Computed values

Formula & Space group & System & Theory & Remark & Result \\
\hline
tetragonal Al$_{5}$P$_{3}$Sb$_{2}$ (100) surface & I$\bar{4}$m2 & 8.1 Å slab & DFT-PBEsol & - & mean distance to the nearest neighbour 2.410 Å; distance between the film's outermost nuclei 7.474 Å; shortest distance between two atoms 2.337 Å \\
ZrTiN2 & R-3m & - & WC & - & density of states within about 0.4 eV of the Fermi level 0.387 states/eV per atom \\
GaN (10$\bar{1}$0) surface & - & 8.4 Å slab & r²SCAN+rVV10 & doubtful: it includes the strain energy of another functional's geometry & surface energy 1.98 J/m2 \\
tetragonal As$_{2}$Pd$_{2}$Sr (100) surface & P4/nmm & 6.6 Å slab & DFT-PBEsol & - & density of states within about 0.2 eV of the Fermi level 0.669 states/eV per atom \\